Computed values

Calculations on an isolated pair of neutral Ti and Cd atoms (lowest electronic state found, relative to the separate atoms) with scalar-relativistic LDA (remark: not checked against measurements) yield an interatomic potential at 0.3 Å of 7036.7 eV, an interatomic potential at 0.35 Å of 4731.2 eV, an interatomic potential at 0.4 Å of 3310.1 eV, an interatomic potential at 0.45 Å of 2387.2 eV, an interatomic potential at 0.5 Å of 1770.0 eV and an interatomic potential at 0.6 Å of 1004.6 eV.
With scalar-relativistic CCSD(T), we obtain for the potassium–tungsten neutral-atom pair in isolation (lowest-lying state found, measured from the free-atom dissociation limit) (remark: not checked against measurements; lacks spin-orbit coupling, which matters here; less sure, as one determinant describes the pair poorly) an interatomic potential at 2.2 Å of 0.986 eV, an interatomic potential at 2.4 Å of -0.025 eV, an interatomic potential at 2.6 Å of -0.647 eV and an interatomic potential at 2.8 Å of -0.998 eV.
With scalar-relativistic PBE0, we obtain for the fluorine–lead neutral-atom pair in isolation (lowest-lying state found, measured from the free-atom dissociation limit) (remark: not checked against measurements; lacks spin-orbit coupling, which matters here) an interatomic potential at 0.9 Å of 142.7 eV, an interatomic potential at 1 Å of 89.40 eV, an interatomic potential at 1.1 Å of 55.37 eV, an interatomic potential at 1.2 Å of 32.46 eV, an interatomic potential at 1.3 Å of 17.85 eV and an interatomic potential at 1.4 Å of 8.663 eV.
With scalar-relativistic CCSD(T), we obtain for the sodium–tantalum neutral-atom pair in isolation (lowest-lying state found, measured from the free-atom dissociation limit) (remark: not checked against measurements) an interatomic potential at 0.6 Å of 633.0 eV, an interatomic potential at 0.7 Å of 360.6 eV and an interatomic potential at 0.8 Å of 218.4 eV.